Computed values

Formula; Symmetry; Case; Theory; Magnetization M [Bohr magnetons per atom]
NiAs-type CrS; P63/mmc; on the lattice of NbS; HSEsol; 2.0
MoVS3Se; P3m1; -; HSE06+D3(BJ); 0.2
V₄S₅Te₃; P3m1; -; r²SCAN+SOC; 0.4
Sb2CrO2Te3; I4/mmm; -; HISS; 0.4